Compound & Symmetry & System & Functional & Remark & Result \\
\hline
TiCoSi & No. 62 & - & DFT-r2SCAN & - & density of states within about 0.4 eV of the Fermi energy 0.706 states/eV per atom \\
WNbSe$_2$S$_2$ & No. 187 & 2/2 superlattice & DFT (LDA) & - & density of states within about 0.4 eV of the Fermi energy 0.473 states/eV per atom \\
NdPt2Ge2 & I4/mmm & - & mBEEF & - & density of states within about 0.4 eV of the Fermi energy 1.162 states/eV per atom; DOS spin polarization near E$_F$ 52.88 %; maximum local spin moment 3.010 Bohr magnetons \\
ordered ZrTe$_{0.5}$Se$_{0.5}$ & No. 26 & - & DFT-PBEsol & - & density of states within about 0.4 eV of the Fermi energy 0.437 states/eV per atom \\
full-Heusler FeCo$_2$Ga & - & - & SCAN & - & density of states within about 0.4 eV of the Fermi energy 0.465 states/eV per atom; DOS spin polarization near E$_F$ -14.67 %; maximum local spin moment 2.895 Bohr magnetons \\
fluorite-type platinum dialuminide & - & - & SCAN & - & density of states within about 0.4 eV of the Fermi energy 0.373 states/eV per atom \\
Pd$_2$Al & No. 140 & - & DFT-PBEsol & - & density of states within about 0.4 eV of the Fermi energy 0.366 states/eV per atom \\
WRh$_2$Co & No. 40 & - & rev-vdW-DF2 & - & density of states within about 0.4 eV of the Fermi energy 0.766 states/eV per atom; DOS spin polarization near E$_F$ -4.02 %; maximum local spin moment 0.701 Bohr magnetons \\
Ta$_3$FeNi & No. 65 & 1/1 superlattice & DFT-HSE06 & - & density of states within about 0.4 eV of the Fermi energy 0.610 states/eV per atom; DOS spin polarization near E$_F$ -11.99 %; maximum local spin moment 2.628 Bohr magnetons \\
LaTa$_2$Sn$_2$ & No. 139 & - & WC & - & density of states within about 0.4 eV of the Fermi energy 0.451 states/eV per atom \\
BaIrS$_2$ & No. 63 & - & r²SCAN+rVV10 & - & density of states within about 0.4 eV of the Fermi energy 0.435 states/eV per atom \\
Ta$_2$V & No. 123 & - & MS-B86bl & - & density of states within about 0.4 eV of the Fermi energy 1.496 states/eV per atom \\
CrHfC$_2$ & No. 141 & - & r²SCAN+rVV10 & - & density of states within about 0.4 eV of the Fermi energy 0.474 states/eV per atom; DOS spin polarization near E$_F$ 75.03 %; maximum local spin moment 2.091 Bohr magnetons \\
Mg$_4$NiPdAl$_2$ & No. 164 & 2/2 superlattice & DFT-r2SCAN & doubtful: the k-mesh, or the interpolation on it, may be too coarse & density of states within about 0.4 eV of the Fermi energy 0.316 states/eV per atom \\
Ag$_2$AuSn & No. 156 & - & PBEsol+D3(BJ) & - & density of states within about 0.4 eV of the Fermi energy 0.322 states/eV per atom \\
NbRu$_2$Al & No. 123 & - & DFT-PBEsol & - & density of states within about 0.4 eV of the Fermi energy 0.222 states/eV per atom \\